Simulation summary

compound	system	theory	remark	result
gaseous CF3NF2	name: pentafluoromethylamine	G0W0@ωB97X-D3(BJ)//ωB97X-D3(BJ)	-	binding energy of the occupied level numbered 7 from the HOMO, degenerate sets counted once 19.3 eV
zircon (ZrSiO₄)	P-N pair (P_Si–N_O), q = 0	r2SCAN	-	Bader charge of one O atom 1.9 Å from the defect center -1.48 e; O Bader charge averaged over 2 atoms located 2.1 Å from the center of the defect -1.48 e; Bader charge of one Zr atom 2.5 Å from the defect center 2.71 e; Bader charge of one Zr atom 2.8 Å from the defect center 2.71 e; O Bader charge averaged over 2 atoms located 3.0 Å from the center of the defect -1.49 e; O Bader charge averaged over 2 atoms located 3.1 Å from the center of the defect -1.49 e
GaN	Mn-B pair (Mn_Ga–B_Ga), charge 0, spin 2, about C1 symmetry, nucleus: Mn with 4 N at 1.98 to 2.00 Å, part of the defect and with the most spin	HSE06	transition-metal guests' couplings missed their lab check; the orbital term is left out, and may be large	isotropic ⁵⁵Mn HFC a_iso -95.2 MHz; axial hyperfine constant b(⁵⁵Mn) (A∥ = A_iso + 2b) 17.1 MHz
amorphous In-Ga-Zn oxide (In:Ga:Zn = 2:1:3)	O atom (neighbours In at 2.06 Å (which has 6 O), In at 2.09 Å (6 O), In at 2.16 Å (6 O); 3.84 Å from the defect) at an O vacancy holding one H (charge -1; as H on metal; the missing O was bonded to 1 In and 3 Zn; nearest metals In at 1.6 Å, Zn at 2.0 Å, Zn at 2.0 Å, Zn at 2.2 Å and Zn at 3.1 Å)	r2SCAN ΔSCF	not checked against measurements; a learned potential made the glass; it may ionize in a larger cell; metals trap two of the electrons, and in HSE06 such forms are almost never as stable as charge +1; without the cell's charged background, about 0.2 eV higher per unit of positive charge	O 1s core-level binding energy shift relative to the O average in the defect-free film -0.96 eV